First-principles data

- InSb2S4F in C2/m: rev-vdW-DF2 ΔH_f -0.8 eV atom⁻¹
- Pd4Cu3Sn2 (100) in C2/m, 8.0 Å thin film: r²SCAN average distance from each atom to its closest neighbor 2.598 Å, slab thickness between the outermost nuclei 6.782 Å, shortest interatomic distance 2.403 Å
- HfZr2NbN4 in I-4m2, neutral Hf vacancy, 32-atom cell, from the pure elements: PET-MAD-S 1.6 (machine-learned potential) defect formation enthalpy ΔH_f 2.1 eV
- Ti3MoC4 (100) in I4/mmm, 8.6 Å thin film: PET-OMat-S (machine-learned potential) surface energy 1.4 J/m2
- Mg2Zn3S2Te3 in R3m, (11-20) surface, 8.4 Å film: r²SCAN ionization potential 5.8 eV
- WMoS3Se in Pmn21, sheet, 1 layer: r²SCAN+D3(BJ) (remark: doubtful) ionization potential 6.1 eV
- BiSbTe3 in R3m, sheet, 3 layers: r²SCAN+D3(BJ) average distance from each atom to its closest neighbor 3.057 Å, separation of the outermost nuclei along the surface normal 28.29 Å, mean layer spacing 10.42 Å
- PbCd3Se3Te in Pmm2, neutral cadmium-site vacancy (next to 2 Se and 2 Te), supercell of 32 atoms: HSE computed largest gap near E_F 1.370 eV, computed occupied-unoccupied gap 1.370 eV
- RuPt2Al4 in R-3m, silver replacing platinum, 1 out of 8: r²SCAN+rVV10 ΔE_sub 2.3 eV
- Mn2AlO6 in P-31m, (10-10) surface, 8.1 Å film: GGA-PBEsol workfunction 6.0 eV
- BaGaP2O8 in C2/m, carbon replacing phosphorus, 1 out of 8: r²SCAN ΔE_sub 6.8 eV
- Ru3Te8 in R-3, neutral ruthenium-site vacancy, supercell of 33 atoms: r²SCAN average outward movement of the atoms coordinating the defect site 0.089 Å, largest displacement of a host atom 0.523 Å
- r-BN, neutral hydrogen interstitial, supercell of 64 atoms: mTASK M_tot per cell 1 Bohr magnetons, largest local spin magnetic moment μ_spin 0.100 Bohr magnetons
- Mg4Hg4SeSTe6 in Cm: r²SCAN S–neighbour distance averaged over the 4 closest atoms 2.616 Å, Se–neighbour distance averaged over the 4 closest atoms 2.709 Å
- Na2Fe2OSe2 in I4/mmm, neutral native iron interstitial, supercell of 35 atoms: GGA-PBEsol mean density of states in a window of roughly ±0.4 eV centred on E_F 0.629 states/eV per atom, spin polarisation in the vicinity of the Fermi level -59.42 %, M_tot per cell 41.52 Bohr magnetons, largest local spin magnetic moment μ_spin 3.203 Bohr magnetons
- NbTi5C6 (010) in C2/m, 9.2 Å thin film: r²SCAN mean density of states in a window of roughly ±0.2 eV centred on E_F 0.362 states/eV per atom
- MnFe2PtNi4 in Amm2: GGA-PBEsol mixing enthalpy with respect to Cmmm Mn3PtNi4 and Cmmm Fe3PtNi4 5.559 meV/atom, Poisson's ratio ν_H in the Hill approximation 0.298, isotropic aggregate V_P 5.622 km/s, polycrystalline shear wave velocity 3.016 km/s, Debye temperature derived from elastic moduli 444.1 K
- W2SnS4Se2 in Cm: PET-MAD-S 1.6+D3(BJ) (machine-learned potential) ΔH_f -0.6 eV atom⁻¹
- Zr2GaN in P6_3/mmc, lead replacing zirconium, 1 out of 16: r²SCAN+SOC ΔE_sub 3.7 eV
- LaZnAl (100) in Pnma, 11.5 Å thin film: GGA-PBEsol surface energy 1.3 J/m2
- GeSiCSn in Pmc2_1: r²SCAN mean density of states in a window of roughly ±0.4 eV centred on E_F 0.055 states/eV per atom
- alpha-TiAu: TM mean density of states in a window of roughly ±0.4 eV centred on E_F 0.578 states/eV per atom
- Fe2Co3 in R-3m: r²SCAN atomic volume 11 Å3/atom
- B8C4SeS3 in C2: r²SCAN strong-absorption edge at α = 10 × 10⁴ cm⁻¹ 4.362 eV, reflectance at 589 nm 23.49 %, n at 589 nm 2.881, k at 589 nm 0.002, n at 193 nm 4.242, k at 193 nm 1.915